DFT results

HSE06 on r2SCAN geometries run on a-InGaZnO4 cooled at a rate of 3 × 10¹² K/s, In atom (bonded to 5 O; 2.62 Å from the defect) at interstitial H (charge -1; as a hydroxyl; nearest metals Ga at 2.5 Å, Zn at 2.5 Å, In at 2.6 Å, In at 2.6 Å and Zn at 3.3 Å) (remark: such values missed their lab check, which had only other elements; a learned potential made the glass; it may ionize in a larger cell; metals trap two of the electrons, and in HSE06 such forms are almost never as stable as charge +1) finished: quadrupole coupling C_Q of ¹¹⁵In = -259 MHz
HSE06 on r2SCAN geometries run on amorphous In-Ga-O with In:Ga = 1:1, O atom (bonded to 2 In and 1 Ga; 2.86 Å from the defect) at interstitial H (charge -1; as H on metal; nearest metals In at 1.7 Å, In at 2.0 Å, Ga at 3.2 Å, Ga at 3.5 Å and In at 3.5 Å) (remark: such values missed their lab check; a learned potential made the glass; usually not the lowest form at this charge; includes a lasting rearrangement of the glass) finished: quadrupole coupling C_Q of ¹⁷O = 5.08 MHz
DD-r2SCAN run on cubic diamond (carbon), interstitial C, ground-state configuration in each charge state finished: lowest principal value of the elastic dipole (positive if it expands the crystal) (charge +1, Fermi level at the valence band top) = 9.8 eV, middle principal value of the elastic dipole (positive if it expands the crystal) (charge +1, Fermi level at the valence band top) = 26.1 eV, highest principal value of the elastic dipole (positive if it expands the crystal) (charge +1, Fermi level at the valence band top) = 56.0 eV
ωB97X-D3(BJ) run on gaseous SnHEt3⁻, doublet, anion of: triethylhydridotin (remark: the ion is at best metastable) finished: largest C-Sn-H angle = 170 degrees
r2SCAN on r2SCAN+rVV10 geometries run on glassy Si4O5N2, one Kr atom, site of lowest insertion energy in one supercell, nearest atom of the unperturbed glass 2.68 Å from its center, tightest contact Kr–O 2.88 Å (remark: not checked against measurements; a learned potential made the glass) finished: solution energy (from the free gas, negative if bound) = 0.45 eV
harmonic transition-state theory on rev-vdW-DF2 run on detachment of acac from BH in BHOC(CH3)(CHC(CH3)(O))* on Rh(211), with both fragments remaining adsorbed, acac: acetylacetonate (remark: this method missed its lab check on barriers; a bond is so stretched that an adsorbate may be little more than its pieces; further bonds break past the saddle) finished: log10 of the forward rate constant in s⁻¹ (200 °C) = 7.3, log10 of the forward rate constant in s⁻¹ (300 °C) = 8.2, log10 of the forward rate constant in s⁻¹ (400 °C) = 8.9
r2SCAN+rVV10//rev-vdW-DF2 run on hydrogen adatom on oxygen-precovered molybdenum (110) (11.4 × 10¹⁴ O atoms/cm²), slab area 1.75 × 10⁻¹⁴ cm² per cell (remark: the same calculation in rev-vdW-DF2 missed its lab check on clean surfaces; the layer has a lower arrangement that the search missed; the clean surface's cell may differ in width) finished: change in adsorption energy from the clean surface (positive if weaker) = 0.28 eV
detailed balance with unit sticking on RPBE//rev-vdW-DF2 run on RuCl4 adsorbed on Al-terminated RuAl(100) (remark: the same calculation in rev-vdW-DF2 missed its lab check on binding energies) finished: log10 of the desorption rate constant in s⁻¹ (200 °C) = -39.6, log10 of the desorption rate constant in s⁻¹ (300 °C) = -29.6, log10 of the desorption rate constant in s⁻¹ (400 °C) = -22.6
ωB97M-V//ωB97X-D3(BJ) run on gas-phase dissociative ionization e⁻ + Me-amd → CH3NC(CH3)N⁺ (rearranged) + CH3 + 2 e⁻, parent molecule: the neutral radical of the N,N'-dimethylacetamidinato ligand (remark: not checked against measurements) finished: thermochemical threshold energy at 0 K = 9.81 eV
HISS run on beta-trisilicon tetranitride [P63/m], pair made of B on the Si site and interstitial H, N↑ − N↓ equivalent to 1 μB at q = -1 and 0 μB at q = -2, higher-lying local minimum at q = -1 (remark: it has rearranged away from the named sites; one charge is never the lowest (negative U); the pair isn't bound at some charges) finished: mass-weighted displacement ΔQ between the charge states (-1/-2) = 1.00 amu^½ Å, largest displacement of an atom between the charge states (-1/-2) = 0.11 Å
LAK on r2SCAN geometries run on GaAs (F-43m) with Sn on 3.12% of the Ga sites (6.9×10²⁰ cm⁻³), periodic array of neutral dopants, at the undoped r2SCAN lattice, no spin-orbit coupling (remark: not checked against measurements) finished: number of free electrons per dopant = 1
DFT-r2SCAN run on amorphous In-Ga-Zn-O (In:Ga:Zn = 3:1:2), O atom (bonded to 2 In and 1 Ga; 2.95 Å from the defect) at interstitial H (charge -1; as H on metal; nearest metals In at 1.7 Å, Ga at 2.9 Å, In at 3.0 Å, In at 3.4 Å and In at 3.4 Å) (remark: not checked against measurements; a learned potential made the glass; usually not the lowest form at this charge; without the cell's charged background, about 0.2 eV higher per unit of positive charge; with the core hole its sign may differ) finished: initial-state O 1s binding-energy shift (relative to its element's mean in the defect-free film) = 0.29 eV, initial-state O 1s binding-energy shift (relative to the same atom without the defect) = -0.04 eV
TASK run on Si vacancy near the SiO2/Si0.75Ge0.25(001) interface (Si0.75Ge0.25 strained to Si), distance into Si0.75Ge0.25 from interface 2: 8.9 Å, first coordination shell of 1 Ge and 3 Si (remark: one site in one model; one charge is only metastable; not converged with the cell's size; the same calculation in HSE06 missed its lab check) finished: transition level above valence band of Si0.75Ge0.25 (+2/+1) = -0.58 eV, transition level above valence band of Si0.75Ge0.25 (+1/0) = -0.24 eV
r2SCAN-D4//ωB97X-D3(BJ) run on dissociative electron capture by gaseous Mo(CF3)F5 to form the MoF5⁻ anion and neutral CF3 (remark: not checked against measurements) finished: thermochemical threshold energy at 0 K = -1.71 eV
DFT-r2SCAN run on polar Pca2₁ phase of Hf0.5Zr0.5O2 with 6.25 cat.% Lu and compensating vacancies on 1.56% of O sites, (111) film, +2% biaxial strain, Hf15Zr15Lu2O63 SQS cell, single domain, axis 1 = long axis, axis 3 ∥ P (fluorite reference) (remark: not checked against measurements) finished: piezoelectric constant e33 = -1.23 C/m², piezoelectric constant e31 = -2.63 C/m², piezoelectric constant e32 = -1.88 C/m², piezoelectric constant e15 = -0.41 C/m², piezoelectric constant e24 = 0.69 C/m²
r2SCAN+rVV10 run on CF2 adsorption on Ge(100)-2×1 with a single Cl on each atom of every dimer, associative (non-dissociative) adsorption at 0.78 nm⁻² (remark: distant slab atoms move, so it may depend on the cell's size; at best metastable, as a reacted form is lower in r2SCAN+rVV10; a bond of the surface opens) finished: shortest bond from adsorbate C to surface Ge = 2.09 Å, largest change in C-F bond length on adsorption = 0.078 Å
scalar-relativistic PBE0 run on free pair of neutral fluorine and gallium atoms, most stable electronic state found, E = 0 for the dissociated atoms (remark: not checked against measurements) finished: interaction energy (1 Å apart) = 35.37 eV, interaction energy (1.1 Å apart) = 17.58 eV, interaction energy (1.2 Å apart) = 7.038 eV, interaction energy (1.3 Å apart) = 0.909 eV, interaction energy (1.4 Å apart) = -2.574 eV, interaction energy (1.5 Å apart) = -4.476 eV
DFT-HSE06 run on lanthanum- and gadolinium-doped Pca2_1 ZrO2 with the two dopants on 3.12% and 3.12% of the cation sites respectively and 1.56% of the O sites vacant for charge compensation, zero external stress, random alloy modelled by one Zr30LaGdO63 SQS (remark: not checked against measurements; 4f levels left out) finished: calculated band gap (counting any defect levels) = 4.92 eV
RPBE on rescaled r2SCAN geometries run on an extra H atom in amorphous Ir45Ta55, in one cell, at the highest saddle of the easiest endless path, with nearby atoms Ir 1.68, Ta 1.88, Ta 1.91 Å away, without zero-point energy (remark: the same calculation in r2SCAN missed its lab check on diffusion barriers; for H in metallic glasses such barriers are mostly above the measured ones; a learned potential made the glass) finished: activation energy of permeation (per atom, from H2 gas) = 0.62 eV, activation energy of diffusion = 0.99 eV
r2SCAN on r2SCAN+rVV10 geometries run on Si36O75H6 model of amorphous SiO2 with a 1:6 OH-to-Si ratio, reaction Si-O + H2 → Si-H + H-O of one molecule with one Si-O bond, one site picked for a low-lying product, d(Si–O) = 1.63 Å, ∠Si–O–Si = 125°, attacked Si bound to 4 O, leaving O to 2 Si (remark: the same calculation in r2SCAN+rVV10 missed its lab check on reaction energies; the glass is a bond-switching model) finished: reaction energy (from the free gas and the empty glass, negative if favourable) = 0.67 eV
RPBE//rev-vdW-DF2 run on surface reaction MoO2Br2(ads) + SiI3(ads) → MoO2Br(ads) + SiBrI3(ads) on Si-terminated tetragonal MoSi2(112) (remark: further bonds break past the saddle) finished: activation barrier from the separately adsorbed reactants = 0.66 eV
rev-vdW-DF2 run on Cl adlayer on the Al-terminated Al3Ta(110) surface, slab area 1.4 × 10⁻¹⁴ cm² per cell finished: work function (0.7 per nm²) = 4.26 eV, mean Bader charge per adsorbate (0.7 per nm²) = -0.88 e, work function (2.9 per nm²) = 4.80 eV, mean Bader charge per adsorbate (2.9 per nm²) = -0.87 e, work function (4.3 per nm²) = 5.03 eV, mean Bader charge per adsorbate (4.3 per nm²) = -0.86 e
rev-vdW-DF2 run on CH3N(CH2)CH3 on Al/Sc-terminated Al3Sc(111) (remark: this method missed its lab check) finished: formation energy (against CH4(g), NH3(g) and H2(g)) = 2.02 eV
HSE06 (partly with r2SCAN force constants) + T-matrix and Boltzmann transport run on monoclinic HfO2 [P21/c], In on Hf's site, charge -1, no free-carrier scattering, 1e20 defects/cm³ (remark: the same calculation in r2SCAN missed its lab check on dopants that give free carriers; the defect's scattering is probably a little low; the host's anharmonic force constants fit less well than usual) finished: mean phonon-defect scattering rate from the force-constant change alone (1.5 THz) = 1.1 ns⁻¹, mean phonon-defect scattering rate from the force-constant change alone (2 THz) = 3.9 ns⁻¹, mean phonon-defect scattering rate from the force-constant change alone (3 THz) = 20 ns⁻¹, mean phonon-defect scattering rate from the force-constant change alone (4 THz) = 21 ns⁻¹, mean phonon-defect scattering rate from the force-constant change alone (6 THz) = 31 ns⁻¹, mean phonon-defect scattering rate from the force-constant change alone (8 THz) = 49 ns⁻¹
r2SCAN+rVV10 run on Co adatom on free-standing 1H-WSe2 monolayer with a WSe_6 vacancy, one W removed with all six nearest Se (remark: this method missed its lab check; the empty opening is metastable) finished: binding energy (at its deepest site, against the free atom, positive if bound) = 5.18 eV, energy relative to bulk Co (at its deepest site) = -0.29 eV, energy relative to an adatom on the pristine sheet (at its deepest site) = -3.47 eV
HSE06-D3(BJ)//r2SCAN+rVV10 run on NiCl2(10-14), reaction Ni* + PMe3(g) → Ni(PMe3)* at a top Ni atom (originally bonded to 5 Cl), 1.44 nm² cell (remark: not checked against measurements) finished: reaction energy of the ligand's uptake = -1.58 eV
DFT-r2SCAN run on amorphous In-Ga-Zn-O (In:Ga:Zn = 1:1:2), Zn atom (bonded to 4 O; 3.95 Å from the defect) at interstitial H (charge +1; as a hydroxyl; nearest metals Zn at 2.6 Å, In at 2.6 Å, In at 2.8 Å, Zn at 2.8 Å and Ga at 3.0 Å) (remark: not checked against measurements; a learned potential made the glass; without the cell's charged background, about 0.2 eV higher per unit of positive charge; with the core hole its sign may differ) finished: initial-state Zn 1s binding-energy shift (relative to its element's mean in the defect-free film) = -0.24 eV, initial-state Zn 1s binding-energy shift (relative to the same atom without the defect) = -0.28 eV
transition-state theory on r2SCAN+rVV10 run on amorphous Al2O3 with 7.2×10¹⁴ OH/cm², reaction B2H6 → B2H6* (in which its B-H bond parts), supercell area 1.11 nm², p_gas = 10 Pa (remark: this method missed its lab check on sticking probabilities; one patch of a glass that a learned potential made; other bonds change too; the slab has a lower form; with estimated vibrations) finished: log10 of the reverse rate constant in s⁻¹ (250 °C) = 4.5
ωB97X-D3(BJ) run on gaseous NHBr⁻, triplet, in loosely held pieces, anion of: bromohydridonitrogen finished: harmonic wavenumber (mode 1 of 4 in ascending order) = 152 cm-1, harmonic wavenumber (mode 2 of 4 in ascending order) = 427 cm-1, harmonic wavenumber (mode 3 of 4 in ascending order) = 428 cm-1, harmonic wavenumber (mode 4 of 4 in ascending order) = 3135 cm-1
LAK ΔSCF on r2SCAN geometries run on a-HfO2/a-SiO2 MIM structure (TiN(001) electrodes, added O dose of 1.7 × 10¹⁴ atoms/cm²), O atom (bonded to 2 Si at 1.60 to 1.63 Å with an angle of 156°; 2.5 Å from the defect's centre; 4.5 Å into the amorphous SiO2 from the electrode's outer plane) at F on O's site (2.1 Å into the amorphous SiO2 from the electrode's outer plane) in a stack (remark: atoms' shifts narrowly missed their lab check; one small model of the interface) finished: core-level O 1s binding-energy shift (relative to the same atom without the defect) = 0.72 eV
HISS run on interstitial H in the near-interface region of the Al2O3/Al0.25Ga0.75N(0001) system, Ga-face (0001) Al0.25Ga0.75N/amorphous Al2O3 interface 1, 1.2 Å on the a-Al2O3 side, bonded to 1 O in charge state +1, to 1 Al in charge state -1 (remark: one site in one model; a metastable level in HSE06; the H stays a proton, with its electrons on the stack's own atoms; the same calculation in HSE06 missed its lab check) finished: transition level above valence band of Al0.25Ga0.75N (+1/0) = 4.40 eV
DFT-r2SCAN run on S solute atom in the Σ9 (221)/[1-10] symmetric tilt GB of face-centred cubic Ag, solute coverage of one atom per 0.76 nm² (remark: not checked against measurements) finished: free-surface segregation energy from a substitutional site in bulk Ag (negative if bound) (solute at its most stable site on either fracture surface) = -1.34 eV